DFT results

1. Si(100)-(2×1), with one NH2 and one H on each dimer, and every NH2 on the same side of the row, C atom (bonded to H, 2 C and Mg; one of 7 alike) of intact adsorbed MgCp2, coverage 0.85 per nm²: HSE06 ΔSCF on r2SCAN+rVV10 geometries (remark: not checked against measurements; partly dissociated, with a bond stretched by over 18%) ΔBE(C 1s) vs. C bonded to H, 2 C and Mg in MgCp2(g) -2.36 eV
2. hydroxylated monoclinic HfO2(-111) surface (2.3 terminal OH/nm², 2.3 bridging OH/nm²), C atom (in C2F3O2; bonded to 3 F and C) of reacted CF3COOH (split into C2F3O2 (on Hf) and H (on O)), coverage 0.76 per nm²: PBEsol ΔSCF on r2SCAN+rVV10 geometries (remark: not checked against measurements; other products may be lower) C 1s BE shift (reference: C attached to C and 3 F in CF3COOH vapor) -1.47 eV